{"formula": "Cu3Au(111)–B-type pentoxide-structured Ta2O5(100) interface", "xc": "r2SCAN+rVV10", "separation between the metal and substrate slabs [Å]": 2.21}
{"formula": "bilayer Ta2PtS6", "xc": "r2SCAN+rVV10", "normal interface stiffness (Knn) [GPa/nm]": 65.1, "interfacial shear stiffness [GPa/nm]": 26.5, "vdW gap between facing atomic planes [Å]": 2.28}
{"formula": "V2AlC(0001) [P6_3/mmc] grown on PtO2(100) [Pnnm]", "xc": "r2SCAN+rVV10", "shortest interatomic distance across the interface [Å]": 1.87, "dipole potential step across the interface [eV]": -2.15}
{"formula": "ZrSi2 on InAs(110)", "xc": "r²SCAN", "interface energy per unit area [J/m^2]": 0.109}
{"formula": "PtTeSe on WSi2N4", "xc": "HSE06 with r2SCAN's spin-orbit shift", "theoretical energy gap of WSi2N4 [eV]": 2.73, "theoretical energy gap of PtTeSe [eV]": 1.13}
{"formula": "R-3m Pt3Te4(0001) on C2/c Ta2O5(110)", "xc": "r2SCAN+rVV10 with HSE06 band edges", "remark": "this method failed a lab check: a barrier's change between two metals on one substrate", "Schottky barrier Φn [eV]": 2.60, "Schottky barrier Φp [eV]": 2.09}
{"formula": "film of HfSi(001) [Pnma] on BaMg2P2(0001) [P-3m1]", "xc": "r2SCAN+rVV10 with HSE06 band edges", "remark": "this method failed a lab check: a barrier's change between two metals on one substrate", "Schottky barrier Φn [eV]": 0.322, "Schottky barrier Φp [eV]": 1.43}
{"formula": "Im-3m Na(110) on Pnma LaRhO3(110)", "xc": "r2SCAN+rVV10", "shortest interatomic distance across the interface [Å]": 2.16, "dipole potential step across the interface [eV]": -0.473}